Calculated properties

## LaSnSbO6 (P312)
r²SCAN results
electronic permittivity by r2SCAN: 3.69

## ZnAu2O4 (C2/m), temperature: 900, bands: hse06, carriers: electrons, doping: 19
AMSET without the carriers' screening of phonons (r2SCAN's bands fitted to HSE06's, with spin-orbit coupling) results
Seebeck coefficient with 10¹⁹ electrons per cm³ at 900 K by AMSET: -505 μV/K
peak power factor with electrons at 900 K by AMSET: 7.1 μW/(cm K²)
peak power factor with electrons at 900 K by AMSET along the best axis: 10.2 μW/(cm K²)
ratio of the best axis's peak power factor with electrons at 900 K by AMSET to the worst axis's at that doping: 2.6
peak figure of merit with electrons at 900 K for an assumed lattice: 0.53

## SnZrTe3 (Pnma)
Boltzmann equation in r2SCAN+rVV10 results
share of the lattice thermal conductivity that is tunnelling between modes at 300 K by the Boltzmann equation in r2SCAN: 8.05 %
ratio of the best direction's lattice thermal conductivity to the worst's at 300 K by the Boltzmann equation in r2SCAN: 4.79
lattice thermal conductivity in its worst direction at 300 K by the Boltzmann equation in r2SCAN: 0.46 W/(m K)
mean width of the phonons, as a share of their frequency, at 300 K by the Boltzmann equation in r2SCAN: 2.60 %
mean lattice thermal conductivity at 300 K by the Boltzmann equation in r2SCAN: 1.05 W/(m K)

## Al2In4CdAs4Se4 (I-4m2)
r2SCAN+rVV10 results
calculated least direct gap: 0.52 eV

## Ru4Zr3Er (Im-3m)
r²SCAN results
energy of formation: -0.67 eV per atom

## Cs3Ge (I-43m), wavelength: 555, thickness: 200
r2SCAN, for the best-conducting or the mean polarisation results
energy of the lowest plasmon for the best-conducting or the mean polarisation: 1.46 eV

## AuTa (P4/nmm)
Meep, on r2SCAN results
wire-grid extinction ratio at 365 nm: 33.8 dB
wire-grid transmittance at 365 nm: 65 %

## InCsGe2Br6 (R3)
TASK results
calculated excess of the least direct gap over the band gap in TASK: 0.00 eV